## Al2RuSi (Cmcm, No. 63)
DFT (r2SCAN) results
volume: 14.7 Å³/atom

## B3Fe5Mn (Cmcm, No. 63)
DFT (r2SCAN) results
volume: 9.4 Å³/atom